Calculated properties

Task: estimate the PBE result for NdBi2O4Br (P4/mmm).
Answer: ρ 7.83 g/cc and decomposition energy (negative if stable) -69 meV atom⁻¹

Task: estimate the PBE result for Rb₂AuTaSe₄ (Fddd).
Answer: ρ 5.29 g/cc, decomposition energy (negative if stable) -83 meV atom⁻¹ and cohesive energy Ec 3.81 eV/atom

Q: What does PBE give for Hg3Te2Br2 (I213)?
A: The ρ is 6.92 g/cc, the decomposition energy (negative if stable) is -31 meV atom⁻¹ and the cohesive energy Ec is 1.51 eV/atom.
Experiment gives it a density of 7.59 g/cm³ (cubic, calculated from X-ray cell).

Task: estimate the r²SCAN result for Sr2Ir3Ga (R-3m).
Answer: ρ 11.89 g/cc, cohesive energy Ec 5.04 eV/atom and D(EF) 0.59 per eV per atom

Q: What does r²SCAN give for InAlTeO₆ (P4₂nm)?
A: The ρ is 6.16 g/cc, the decomposition energy (negative if stable) is 58 meV atom⁻¹ and the cohesive energy Ec is 4.73 eV/atom.

Q: What does r²SCAN give for CdScCrO₄ (P4̄m2)?
A: The ρ is 5.33 g/cc and the cohesive energy Ec is 5.46 eV/atom.

Task: estimate the PBE result for BaFeNiAs₂ (I4̄m2).
Answer: ρ 6.51 g/cc, decomposition energy (negative if stable) -15 meV atom⁻¹, cohesive energy Ec 4.14 eV/atom and D(EF) 0.62 per eV per atom

Task: estimate the r2SCAN+U result for Mn7O6Cl2 (P2).
Answer: ρ 3.85 g/cc and decomposition energy (negative if stable) 85 meV atom⁻¹

Task: estimate the r2SCAN+U result for FeOs₂O₆ (C2/m).
Answer: ρ 9.48 g/cc and D(EF) 0.079 per eV per atom

Task: estimate the r²SCAN result for FeNiB₂ (Pmc2₁).
Answer: ρ 7.06 g/cc and D(EF) 0.465 per eV per atom

Q: What does r²SCAN give for CeMgF₆ (P4₂/m)?
A: The ρ is 4.68 g/cc, the decomposition energy (negative if stable) is 36 meV atom⁻¹ and the cohesive energy Ec is 5.26 eV/atom.

Q: What does r2SCAN+U give for Sr₃MgCoO₆ (R3̄c)?
A: The ρ is 5.10 g/cc and the decomposition energy (negative if stable) is 161 meV atom⁻¹.

Q: What does r²SCAN give for La₂AuN₂F (P2/m)?
A: The ρ is 7.33 g/cc, the cohesive energy Ec is 5.04 eV/atom and the D(EF) is 0.05 per eV per atom.

Task: estimate the r2SCAN+D4 result for P₄S₁₆ (P1̄).
Answer: ρ 1.99 g/cc

Task: estimate the r2SCAN+rVV10 result for CsReBr₂Cl₂ (C2/c).
Answer: ρ 4.99 g/cc and decomposition energy (negative if stable) 283 meV atom⁻¹

Task: estimate the r2SCAN+U+rVV10 result for Mn(OH)₃ (P1).
Answer: ρ 3.38 g/cc and decomposition energy (negative if stable) 29 meV atom⁻¹